compound, symmetry, system, theory, remark, result
O₉RuSr₃TiZr, P3m1, "-2.4% uniaxial deformation along [0001], cell otherwise fixed", MACE-MPA-0 (machine-learned potential), -, E_strain 5.620 meV per atom; axial stress under uniaxial loading (tensile positive) -5.846 GPa
Ti-Co-Al compound Ti₃Co₂Al₂, C2/m, "(001) biaxial strain, ε = +0.75%", MACE-MPA-0 (machine-learned potential), -, "E_strain 0.876 meV per atom; average in-plane normal stress (+ tensile, − compressive) 1.302 GPa"
vanadium chromium selenide (VCrSe₂), C2/m, "(001) biaxial strain, ε = -1%", SevenNet-l3i5 (machine-learned potential), doubtful, "E_strain 1.577 meV per atom; average in-plane normal stress (+ tensile, − compressive) -1.365 GPa"
monoclinic Li₂O₄S, -, uniaxial [010] strain of -3%, RPBE, -, E_strain 1.885 meV per atom; axial stress under uniaxial loading (tensile positive) -1.530 GPa